DFT results

## Al₂Ca₃P₄ (No. 15), at 600 K
r2SCAN meta-GGA results
frequency at 50% cumulative lattice thermal conductivity for 100 nm grains: 71 cm⁻¹
frequency at 90% cumulative lattice thermal conductivity for 100 nm grains: 226 cm⁻¹

## SnCa₅Te₆ (No. 12), at 300 K
r2SCAN+rVV10 results
frequency at 50% cumulative lattice thermal conductivity for 100 nm grains: 48 cm⁻¹
frequency at 90% cumulative lattice thermal conductivity for 100 nm grains: 91 cm⁻¹

## 3R-ZrCl₂, at 300 K
r2SCAN+rVV10 results
frequency at 50% cumulative lattice thermal conductivity for 100 nm grains: 104 cm⁻¹
frequency at 90% cumulative lattice thermal conductivity for 100 nm grains: 156 cm⁻¹

## CuZnCr4Se8 (F-43m), at 600 K
r2SCAN meta-GGA results
frequency at 50% cumulative lattice thermal conductivity for 100 nm grains: 58 cm⁻¹
frequency at 90% cumulative lattice thermal conductivity for 100 nm grains: 125 cm⁻¹

## Sm2O2Te (I4/mmm), at 300 K
r2SCAN meta-GGA results
frequency at 50% cumulative lattice thermal conductivity for 100 nm grains: 87 cm⁻¹
frequency at 90% cumulative lattice thermal conductivity for 100 nm grains: 409 cm⁻¹

## Zn₄RbP₃ (No. 123), at 300 K
r2SCAN meta-GGA results
frequency at 50% cumulative lattice thermal conductivity for 100 nm grains: 58 cm⁻¹
frequency at 90% cumulative lattice thermal conductivity for 100 nm grains: 156 cm⁻¹

## SnFeF₆ (No. 2), at 300 K
r2SCAN+U results
frequency at 50% cumulative lattice thermal conductivity for 100 nm grains: 64 cm⁻¹
frequency at 90% cumulative lattice thermal conductivity for 100 nm grains: 241 cm⁻¹

## LaCrTeO6 (P-31c), at 600 K
r2SCAN+U results
frequency at 50% cumulative lattice thermal conductivity for 100 nm grains: 83 cm⁻¹
frequency at 90% cumulative lattice thermal conductivity for 100 nm grains: 326 cm⁻¹

## BiSe2 (C2/m), at 300 K
r2SCAN+rVV10 results
frequency at 50% cumulative lattice thermal conductivity for 100 nm grains: 34 cm⁻¹
frequency at 90% cumulative lattice thermal conductivity for 100 nm grains: 99 cm⁻¹

## CrBr₂ (No. 12), at 300 K
r2SCAN+U+rVV10 results
frequency at 50% cumulative lattice thermal conductivity for 100 nm grains: 55 cm⁻¹
frequency at 90% cumulative lattice thermal conductivity for 100 nm grains: 109 cm⁻¹

## CoSr₂TeO₆ (No. 14), at 300 K
r2SCAN+U results
frequency at 50% cumulative lattice thermal conductivity for 100 nm grains: 70 cm⁻¹
frequency at 90% cumulative lattice thermal conductivity for 100 nm grains: 452 cm⁻¹

## sodalite-type Al₆Ca₄O₁₂Te, at 600 K
r2SCAN meta-GGA results
frequency at 50% cumulative lattice thermal conductivity for 100 nm grains: 112 cm⁻¹
frequency at 90% cumulative lattice thermal conductivity for 100 nm grains: 487 cm⁻¹